DFT results

| compound | system | functional | remark | result |
|---|---|---|---|---|
| interstitial H near the interface between nitrided SiO$_{2}$ and the polar faces of 4H-SiC | d = 0.2 Å into a-SiO$_{2}$ from interface #2, 4H-SiC(000$\bar{1}$) (C face)/SiO$_{2}$ (nitrided), CN = 1 (to N) for q = +1, CN = 1 (to C) for q = -1 | HSE06 | one site in one model; includes a wider rearrangement of the stack; its rebonding leaves an atom further out short of a bond; this method missed its lab check | trap energy E$_{T}$ − E$_{V}$ for the +1/-1 transition, with E$_{V}$ of 4H-SiC 1.64 eV; E$_{CBM}$ − ε(+1/-1) in 4H-SiC 1.49 eV; thermodynamic transition level ε(+1/-1) relative to the valence band maximum of amorphous SiO$_{2}$ 3.91 eV; E$_{C}$ − E$_{t}$ (+1/-1, a-SiO$_{2}$) 3.56 eV |
| InP | Pt interstitial (Pt$_\text{i}$), charge q = 0, n$_{def}$ = 1×10²⁰ cm⁻³ | r²SCAN + T-matrix and Boltzmann transport | this method missed its lab check; rough, as an atom is too loosely held to be harmonic | lattice thermal conductivity at 300 K with a boundary scattering length of 20 nm 3.04 W/(m K); lattice thermal conductivity at 300 K with a boundary scattering length of 100 nm 5.25 W/(m K); lattice thermal conductivity at 300 K with a boundary scattering length of 1000 nm 7.35 W/(m K) |
| adsorbed Hf(NH$_{2}$)Br$_{4}$ on Hf/N-terminated HfN(100) | - | rev-vdW-DF2 | - | N–H bond distance in the adsorbate 1.03 Å |
| short-circuited metal-insulator-metal stack of hexagonal wurtzite GaN(0001) with RuO$_{2}$-terminated SrRuO$_{3}$(001) on both sides | 8 cation planes thick, cubic perovskite SrRuO3 strained to fit the film, single domain, planes counted from the interface that the polarization points away from | r²SCAN+rVV10 | not checked against measurements; an electrode reconstructed; an interface reacted | layer-averaged cation Bader charge (cation layer 7) 1.62 e; layer-averaged cation Bader charge (cation layer 8) 1.62 e |
| amorphous Si$_{3}$N$_{4}$ bearing fluorine and NH in a rearranged geometry | one impact of a neutral 25 eV Ne atom, normal-incidence trajectory, lateral offset 1.77 Å from H (0.7 Å above top) and 1.30 Å from N (at top), T = 0 K | r²SCAN molecular dynamics | not checked against measurements; one trajectory, not a mean; a learned potential made the glass | Ne kinetic energy after reflection 5.65 eV; E$_{f}$/E$_{i}$ of the scattered Ne 22.6 %; final polar angle of the scattered Ne atom relative to the surface normal 44 °; change in flight direction of the Ne projectile on reflection 136 ° |
| bare diamond(100) with an (2×1) reconstruction of symmetric dimers | surface C atom (bonded to 3 C, and to O of the adsorbate; 0.1 Å above the adsorbate-free surface's top heavy atom) beside reacted acetylacetone (enol) (split into C5H7O2 (on C) and H (on C)), at a coverage of 0.99/nm² | r²SCAN+rVV10 | other products may be lower | minimum C–C bond length 1.54 Å; upper end of the C–C bond-length range 1.62 Å; C–O bond length to the adsorbate 1.41 Å |
| Si(100)-(2×1):H with one H per dimer atom | etch step Br2(g) → Br (held as an anion, near the surface but with no covalent bond to it) + Br (on a further Si and its neighbour Si), with the surface's Si-Si parted (the first reaction of Br2 near the Si-Si dimer bond of (*Si)2(*SiH)SiBr), cell area 1.18 nm² | r²SCAN+rVV10 | - | zero-point contribution to the activation barrier measured from the adsorbed reactant 0.01 eV; vibrational zero-point correction to the saddle-point energy relative to the infinitely separated reactants 0.00 eV; ΔZPE for reactant adsorption 0 eV; ΔZPE_rxn (separated reactants → product) 0.02 eV |
| interstitially incorporated W in amorphous Si$_{2}$N$_{2}$O | in charge state 0, mean value across supercells | r²SCAN+rVV10 on r²SCAN geometries | not checked against measurements; a learned potential made the glass; a lower path may be missing; the guest binds to a flaw of the glass in some cells | overall barrier to travel 10 Å from the most stable position 4.05 eV |